Computed values

1. Ba₃ZrTiRuO₉ (Amm2, #38): HSE06 calculated energy band gap 0.0 eV
2. Re₃S₅Se (P3m1, #156): LDA calculated energy band gap 0.0 eV
3. AgCo₃CuAl₃ (P4mm, #99): r2SCAN calculated energy band gap 0.0 eV
4. TiPdNi₄ (F4̄3m, #216): HSEsol calculated energy band gap 0.0 eV
5. C₆H₁₆CoN₁₀O₈ (P1̄, #2), under biaxial strain of +3.6% in the (001) plane: rVV10 calculated energy band gap 0.9 eV
6. CuO (cupric oxide) (P4₂/mmc, #131), biaxially strained by +2.25% in the (110) plane, cell otherwise fixed: r2SCAN calculated energy band gap 0.0 eV
7. PtTe2O6F2 (P-3): rev-vdW-DF2 calculated energy band gap 0.0 eV
8. LiLuO₂ (I4₁/amd, #141): AM05 calculated energy band gap 4.0 eV